Calculated properties

compound	space group	method	shear modulus μ [GPa]	modulus of elasticity [GPa]
orthorhombic NaAlSn5	Cmc21, orthorhombic	r2SCAN+rVV10	18	48
CsCuPTeSe2	P21/c	DFT-r2SCAN	5	14
Ni3P-type Ta3Ge	-	DFT-r2SCAN	77	207
rhombohedral HfTi3Ir4GeSb3	R3m, rhombohedral	DFT-r2SCAN	53	144
rhombohedral CdGe3Te4	R3m, rhombohedral	DFT-r2SCAN	19	47
tetragonal La5Ir3	I-4, tetragonal	DFT-r2SCAN	16	44
Hg2ReO5	P-1	DFT-r2SCAN	7	19
orthorhombic ZnAl2SiN4	Pmn21, orthorhombic	DFT-r2SCAN	130	323